[r2SCAN-D4/SMD//B3LYP-D4 with no outer waters] aqueous conversion of [WO2(C2H4NO2)(OH)2]⁻ (distorted octahedral, singlet, ligand bound by 1 O on N and 1 carbonyl O, protonated at amide N) to [WO3(C2H4NO2)]⁻ (trigonal bipyramidal, singlet, ligand bound by 1 O on N and 1 carbonyl O, protonated at amide N), balanced by liquid water; ligand, in any protonation state: acetohydroxamate (remark: not checked against measurements): standard Gibbs energy change at 25 °C = 3.4 kJ/mol
[LC-ωPBE-D3(BJ)/SMD//B3LYP-D4 with no outer waters] aqueous conversion of [CoBr(H2O)5]²⁺ (octahedral, singlet) to [CoBr(H2O)5]²⁺ (octahedral, quintet) (remark: not checked against measurements; a species may have a lower form): standard Gibbs energy change at 25 °C = 32.3 kJ/mol
[LC-ωPBE-D3(BJ)/SMD//B3LYP-D4 with no outer waters] the aqueous conversion of [Bi(C6H6O7)(H2O)5]⁺ (distorted dodecahedral, singlet, ligand bound by 1 alcohol OH and 2 carboxyl O, protonated at carboxyl O and coordinated alcohol O) to [Bi(C6H6O7)(H2O)4]⁺ (pentagonal bipyramidal, singlet, ligand bound by 1 alcohol OH and 2 carboxyl O, protonated at carboxyl O and coordinated alcohol O), balanced by liquid water; ligand, in any protonation state: citrate (remark: not checked against measurements): standard Gibbs energy change at 25 °C = -3.9 kJ/mol
[PBE0-D3(BJ)/SMD//B3LYP-D4 with no outer waters] the aqueous conversion of [WO2(C6H5O)(OH)2]⁻ (trigonal bipyramidal, singlet, ligand bound by 1 phenolic O) to [WO2(C6H5O)(OH)2(H2O)]⁻ (octahedral, singlet, ligand bound by 1 phenolic O), balanced by liquid water; ligand, in any protonation state: phenolate (remark: not checked against measurements): standard Gibbs energy change at 25 °C = 15.8 kJ/mol
[LC-ωPBE-D3(BJ)/SMD//B3LYP-D4 with no outer waters] aqueous conversion of [Ba(C6H4O2)(OH)(H2O)6]⁻ (distorted capped square antiprismatic, singlet, ligand bound by 2 phenolic O) to [Ba(C6H4O2)(OH)(H2O)5]⁻ (dodecahedral, singlet, ligand bound by 2 phenolic O), balanced by liquid water; ligand, in any protonation state: catecholate (remark: not checked against measurements): standard Gibbs energy change at 25 °C = 0.6 kJ/mol
[ωB97M-V/SMD//B3LYP-D4 with no outer waters] the aqueous conversion of [ReO3(C4H5O6)(H2O)] (distorted octahedral, singlet, ligand bound by 1 alcohol O and 1 carboxyl O, protonated at alcohol O and carboxyl O ×2) to [ReO3(C4H5O6)] (trigonal bipyramidal, singlet, ligand bound by 1 alcohol O and 1 alcohol OH, protonated at carboxyl O ×2 and coordinated alcohol O), balanced by liquid water; ligand, in any protonation state: L-tartrate (remark: not checked against measurements): standard Gibbs energy change at 25 °C = -9.1 kJ/mol
[r2SCAN-D4/SMD//B3LYP-D4 with no outer waters] aqueous conversion of [Hg(C5H7O2)(H2O)3]⁺ (roughly seesaw, singlet, ligand bound by 1 C) to [Hg(C5H7O2)(H2O)2]⁺ (T-shaped, singlet, ligand bound by 1 C), balanced by liquid water; ligand, in any protonation state: acetylacetonate (remark: not checked against measurements): standard Gibbs energy change at 25 °C = 2.3 kJ/mol
[r2SCAN-D4/SMD//B3LYP-D4 with no outer waters] aqueous conversion of [WOCl(OH)3(H2O)]⁻ (distorted octahedral, doublet) to [WOCl(OH)3]⁻ (trigonal bipyramidal, doublet), water gained or lost referenced to the liquid (remark: not checked against measurements): standard Gibbs energy change at 25 °C = -9.6 kJ/mol